Simulation summary

C2N2SiTi6 (C2/m); r2SCAN; crystal density 4.651 g/cm³; nearest-neighbor distance averaged over all atoms 2.115 Å; length of lattice vector a 5.364 Å; cell parameter along the b axis 9.672 Å; unit-cell edge length c 5.383 Å; ∠(a, c) of the conventional cell 110.1 deg
BaSn2Sr3Te6 (P1); HSE06; crystal density 5.170 g/cm³; nearest-neighbor distance averaged over all atoms 3.162 Å; length of lattice vector a 6.726 Å; cell parameter along the b axis 8.178 Å; unit-cell edge length c 9.450 Å; average distance between Ba and its 6 nearest neighbours 3.421 Å
BiS9SbSi3 (P63); HSE06; crystal density 3.067 g/cm³; nearest-neighbor distance averaged over all atoms 2.174 Å; length of lattice vector a 8.473 Å; unit-cell edge length c 12.25 Å; average distance between Bi and its 3 nearest neighbours 2.579 Å; average distance between Sb and its 3 nearest neighbours 2.469 Å
Ba4Mg3Si4Sr (Pm); r2SCAN; crystal density 3.782 g/cm³; nearest-neighbor distance averaged over all atoms 3.059 Å; length of lattice vector a 8.294 Å; cell parameter along the b axis 4.838 Å; unit-cell edge length c 8.997 Å; ∠(a, c) of the conventional cell 91.28 deg
B2Fe3Ni (Fmm2); PBEsol; crystal density 7.840 g/cm³; nearest-neighbor distance averaged over all atoms 2.125 Å; length of lattice vector a 4.178 Å; cell parameter along the b axis 7.062 Å; unit-cell edge length c 7.116 Å; average distance between Fe and its 15 nearest neighbours 2.466 Å
As2Ga6PSb3 (C2); HSE06; crystal density 5.262 g/cm³; nearest-neighbor distance averaged over all atoms 2.495 Å; length of lattice vector a 13.15 Å; cell parameter along the b axis 5.870 Å; unit-cell edge length c 8.316 Å; ∠(a, c) of the conventional cell 108.6 deg
CLuS3Sc3 (Amm2); r2SCAN; crystal density 5.069 g/cm³; nearest-neighbor distance averaged over all atoms 2.462 Å; length of lattice vector a 3.596 Å; cell parameter along the b axis 10.35 Å; unit-cell edge length c 7.360 Å; average distance between Sc and its 6 nearest neighbours 2.577 Å
As2ScTi (C2/m); r2SCAN; crystal density 5.306 g/cm³; nearest-neighbor distance averaged over all atoms 2.634 Å; length of lattice vector a 25.82 Å; cell parameter along the b axis 3.742 Å; unit-cell edge length c 6.497 Å; ∠(a, c) of the conventional cell 104.6 deg
MgN2Ti (Pnma); HSE06; crystal density 3.667 g/cm³; nearest-neighbor distance averaged over all atoms 1.964 Å; length of lattice vector a 6.056 Å; cell parameter along the b axis 4.242 Å; unit-cell edge length c 7.064 Å; average distance between Mg and its 4 nearest neighbours 2.119 Å
Cu2ZnGa2Se5 (Cm); r2SCAN; crystal density 5.476 g/cm³; nearest-neighbor distance averaged over all atoms 2.402 Å; length of lattice vector a 20.55 Å; cell parameter along the b axis 3.956 Å; unit-cell edge length c 5.637 Å; ∠(a, c) of the conventional cell 105.9 deg
N2Ta2Ti3Zr3 (Fmmm); r2SCAN; crystal density 8.248 g/cm³; nearest-neighbor distance averaged over all atoms 2.309 Å; length of lattice vector a 8.178 Å; cell parameter along the b axis 8.748 Å; unit-cell edge length c 9.087 Å; average distance between Ti and its 2 nearest neighbours 2.066 Å
Ba2S3SiTe (Cc); r2SCAN; crystal density 4.089 g/cm³; nearest-neighbor distance averaged over all atoms 2.448 Å; length of lattice vector a 7.563 Å; cell parameter along the b axis 10.74 Å; unit-cell edge length c 10.53 Å; ∠(a, c) of the conventional cell 91.09 deg